Calculated properties

Calculations on InGaO₃ II with DFT-r2SCAN yield a lattice thermal conductivity along the most conductive direction at 300 K (BTE, r2SCAN) of 24.06 W m-1 K-1 and a κ_L(isotopically pure)/κ_L(natural) − 1 (r2SCAN, 300 K) of 0.44 %.
With r2SCAN+rVV10, we obtain for SrZnOSe (P63mc) a lattice thermal conductivity along the most conductive direction at 300 K (BTE, r2SCAN) of 6.16 W m-1 K-1.
Calculations on Ca4PdO6 (R-3c) with DFT-r2SCAN yield a lattice thermal conductivity along the most conductive direction at 300 K (BTE, r2SCAN) of 5.44 W m-1 K-1.
Calculations on triclinic Ag2 Cd1 Se1 Si1 Te3 (P1) (temperature: 300) with r2SCAN+rVV10 yield a lattice thermal conductivity along the most conductive direction at 300 K (BTE, r2SCAN) of 0.50 W m-1 K-1, a lattice contribution to the thermal conductivity at 300 K (directional average, single isotope per element, r2SCAN + BTE) of 0.44 W m-1 K-1, a four-phonon scattering fraction for heat-carrying modes at 300 K from the Boltzmann transport equation with r2SCAN of 29.6 %, a κ-weighted median phonon MFP (r2SCAN, BTE, 300 K) of 8.7 nm, a lattice thermal conductivity along the a axis at 300 K from the Boltzmann transport equation with r2SCAN of 0.45 W m-1 K-1 and a lattice thermal conductivity along the b axis at 300 K (BTE, r2SCAN) of 0.45 W m-1 K-1.
With r2SCAN+rVV10, we obtain for Bi2In2Se5 (P3m1) (temperature: 300, grain: 20) a lattice thermal conductivity along the most conductive direction at 300 K (BTE, r2SCAN) of 4.48 W m-1 K-1, a lattice contribution to the thermal conductivity at 300 K (directional average, single isotope per element, r2SCAN + BTE) of 3.19 W m-1 K-1, a four-phonon scattering fraction for heat-carrying modes at 300 K from the Boltzmann transport equation with r2SCAN of 10.7 %, a κ-weighted median phonon MFP (r2SCAN, BTE, 300 K) of 39.1 nm, a lattice thermal conductivity along the a axis at 300 K from the Boltzmann transport equation with r2SCAN of 4.48 W m-1 K-1 and a lattice thermal conductivity along the b axis at 300 K (BTE, r2SCAN) of 4.48 W m-1 K-1.